Simulation summary

[HSE06@PBE] SnGeSb4Se4Te4, two-dimensional crystal (remark: doubtful: the step to a band edge, which was taken from another method's bands, may not hold here): calculated electronic band gap = 0.3 eV
[GGA-PBEsol] Pt2Al9 in P21/c, +2.25% biaxial strain in the (001) plane, other dimensions held: average nearest-neighbor distance = 2.590 Å, shortest Al nearest-neighbour distance = 2.556 Å, maximum first-shell Al–neighbour separation r_max = 3.236 Å
[GGA-PBEsol] Pt3Ni3As2 in P-4m2, No. 115: volume = 13 Å3/atom
[GGA-PBEsol] Hf4O7Te in Pmm2: density ρ = 9.489 g/cm³, average nearest-neighbor distance = 2.093 Å, unit-cell parameter a = 3.469 Å, cell parameter along the b axis = 3.753 Å, cell parameter along the c axis = 12.82 Å, mean first-shell distance at the Hf site = 2.139 Å
[GGA-PBE] Pd4Co2Si3 in Amm2, No. 38: average DOS within approximately ±0.2 eV of the Fermi level = 0.589 states/eV per atom, electron spin polarization in an energy window around EF = -21.01 %, largest single-site spin moment (m_max) = 0.377 μ_B
[PET-OMat-S (machine-learned potential)] CsNaSnN2 in P-4m2, No. 115: lowest ω_opt(Γ) (< 0 if imaginary) = 44.35 1/cm
[MACE-MPA-0 (machine-learned potential)] Li4BaMgSi2 in Pmm2, -1.2% biaxial strain in the (100) plane (remark: doubtful: it relaxed to a cell whose proportions differ from the given one's by over 8%): strain energy per atom = 0.929 meV per atom, average in-plane stress (tensile positive) = -0.613 GPa
[WC] wurtzite SiGe in P63mc: ΔHf = 0.0 eV atom⁻¹
[MACE-MPA-0 (machine-learned potential)] ordered Sn0.25Si0.75O2 in C2/m, No. 12, strained +3% in shear between [100] and [010]: strain energy per atom = 4.499 meV per atom, shearing stress = 5.274 GPa
[GGA-PBE] Rh2NiCu in Cm, -1.5% uniaxial strain along [100]: calculated electronic band gap = 0.0 eV
[PET-MAD-S 1.6+D3(BJ) (machine-learned potential)] MoAsBr in R3m: bulk modulus K = 58 GPa
[GGA-PBE] Sr2PbTiO6 in P4mm, No. 99, strained +3% in shear between [110] and [001]: reciprocal of the direction-averaged inverse hole effective mass = 1.552 m0, strain energy per atom = 1.374 meV per atom, shearing stress = 0.981 GPa
[GGA-PBEsol] wurtzite gallium nitride in P63mc, No. 186, (0001)-plane biaxial strain: +1%: unit-cell parameter a = 3.214 Å, cell parameter along the c axis = 5.159 Å, density ρ = 6.027 g/cm³, average nearest-neighbor distance = 1.956 Å, shortest Ga nearest-neighbour distance = 1.956 Å, maximum first-shell Ga–neighbour separation r_max = 1.957 Å; vs experiment: unstrained GaN (P63mc): a = 3.18, c = 5.17 Å; unstrained GaN (wurtzite, P63mc): density 6.15 g/cm³
[GGA-PBE] Dy9Mn5Cu4 in Pmmm, No. 47: unit-cell parameter a = 3.543 Å, cell parameter along the b axis = 10.48 Å, cell parameter along the c axis = 10.61 Å
[LDA] SnGe13 in Cm, No. 8, (010)-plane biaxial strain: -3%: strain energy per atom = 21.67 meV per atom, average in-plane stress (tensile positive) = -5.125 GPa
[LDA] In5GaN6 in Cm, No. 8, under uniaxial strain of +0.8% in the [001] direction: volume = 14 Å3/atom